{"formula": "anatase titanium(IV) oxide", "sg": "I41/amd, tetragonal", "case": "substitutional Ni on the Ti site, charge state +2, total spin 1, approximate point group C2", "xc": "DD-PBE0 on HSE06 geometries", "remark": "a lower, rearranged state exists", "total spin population on the Ni atoms [electrons]": 0.05, "total spin population on the O atoms [electrons]": 2.01, "total spin population on the Ti atoms [electrons]": -0.06}